{"compound": "AsGaMg(100) surface", "space_group": "C2, No. 5", "system": "d_slab = 11.1 Å", "method": "HSE12s", "remark": "doubtful: it includes the strain energy of another functional's geometry", "surface energy [J/m2]": 0.5}
{"compound": "InLa3Mg3Pd2(10-10) surface", "space_group": "P-62m, No. 189", "system": "d_slab = 6.5 Å", "method": "DFT (r2SCAN)", "surface energy [J/m2]": 1.0}
{"compound": "Ru(0001) surface", "space_group": "R-3m, No. 166", "system": "d_slab = 17.1 Å", "method": "HISS", "remark": "doubtful: it includes the strain energy of another functional's geometry", "surface energy [J/m2]": 2.9}
{"compound": "Bi2PdY6(10-10) surface", "space_group": "P-62m, No. 189", "system": "d_slab = 21.7 Å", "method": "DFT (PBEsol)", "surface energy [J/m2]": 1.0}
{"compound": "CuMgNiY(110) surface", "space_group": "F-43m, No. 216", "system": "d_slab = 6.9 Å", "method": "hybrid DFT (HSE06)", "remark": "doubtful: it includes the strain energy of another functional's geometry", "surface energy [J/m2]": 1.1}
{"compound": "AlAu4(001) surface", "space_group": "I4/m, No. 87", "system": "d_slab = 9.5 Å", "method": "r2SCAN+SOC", "remark": "doubtful: it includes the strain energy of another functional's geometry", "surface energy [J/m2]": 1.2}
{"compound": "Au3Mg2Ti(101) surface", "space_group": "P4/mmm, No. 123", "system": "d_slab = 9.1 Å", "method": "DFT (PBEsol)", "surface energy [J/m2]": 1.4}
{"compound": "O3Sr(100) surface", "space_group": "Aea2, No. 41", "system": "d_slab = 11.7 Å", "method": "DFT (r2SCAN)", "surface energy [J/m2]": 0.6}